Simulation summary

Crystal & Symmetry & Functional & Remark & Result \\
\hline
ZrNb₂Si₂C₅ & No. 156 & HSEsol & without LO-TO splitting & highest optical phonon frequency at Γ 800 cm⁻¹ \\
Li₂Sn₂Se₃ & No. 12 & PET-OMAD-S (machine-learned potential) & - & V/N 23.3 Å³/atom \\
BaSr3O4 & P63/mmc & PET-OMAD-S (machine-learned potential) & - & excess enthalpy over a mechanical mixture of P63/mmc BaO and P63/mmc SrO 36.86 meV atom⁻¹ \\
Nb₂AsP & No. 8 & BEEF-vdW & - & calculated E_gap 0.00 eV \\